First-principles data

Task: estimate the TASK result for orthorhombic Rb2K2Au4Se3S (space group Imm2, No. 44).
Answer: calculated Eg 3.2 eV

Q: What does PBEsol give for Ge3SnTe4 (space group I-42m) (on the lattice of Cd3SnTe4)?
A: The lowest Γ-point phonon frequency excluding acoustic modes (imaginary reported as negative) is -48.88 cm⁻¹.